Calculations on a (110) film of PbSbO2I (about 11 Å thick (on the ordered crystal's own axes)) with DFT-HSE06 yield a calculated electronic band gap of 3.2 eV.
With DFT-PBEsol, we obtain for AuBiIn in P3m1 a bulk modulus B0 of 73 GPa.
With DFT-PBEsol, we obtain for Ni2PtSn4 (10-11) in R-3m (10.7 Å thin film) a calculated electronic band gap of 0.0 eV.
With HISS, we obtain for B8FeMo6V in Cm a DOS within ~0.4 eV of EF of 0.302 states/eV per atom, a DOS spin polarization near EF of -5.10 % and a maximum spin magnetic moment on a single atom of 3.181 Bohr magnetons.
Calculations on a (001) film of Ta3Mo (about 11 Å thick ({332} on the underlying cubic axes), with Hf for the outermost Ta) with HISS yield a DOS within ~0.2 eV of EF of 0.615 states/eV per atom.
Calculations on the Mg_Si defect (site 4 of 5) in 15R-silicon carbide (1 of 35 replaced) with DFT-PBEsol (remark: doubtful: the moment doesn't fit the electron count, so bands are partly filled on this k-mesh) yield a net μ_spin per cell of 1.875 Bohr magnetons and a maximum spin magnetic moment on a single atom of 0.206 Bohr magnetons.
Calculations on Fe2NiPt (10-10) in R-3m (6.8 Å thin film) with DFT-r2SCAN (remark: doubtful: it includes the strain energy of another functional's geometry) yield a surface energy of 1.9 J m-2.
With PET-MAD-S 1.6 (machine-learned potential), we obtain for the W_Ir^{×} defect in IrNb6W in Amm2 (32-atom simulation cell, with respect to the elemental phases) a ΔEf of 1.3 eV.
With DFT-HSE06, we obtain for AuIn2Ni2 (100) in P4/mbm (3.4 Å thin film) a DOS within ~0.2 eV of EF of 0.497 states/eV per atom.
Calculations on rubidium hexafluorobismuthate in R-3 with DFT-HSE06 (remark: doubtful: it includes the strain energy of another functional's geometry) yield a formation enthalpy of -2.3 eV per atom.
Calculations on the v_P^{×} defect (site 2 of 6) in Al6AsGaP6 in R3m (42-atom simulation cell, with respect to the elemental phases) with DFT-r2SCAN yield a ΔEf of 4.1 eV.
Calculations on LaSb2Ti (101) in P4/nmm (11.9 Å thin film) with r2SCAN+SOC yield a WF of 4.1 eV.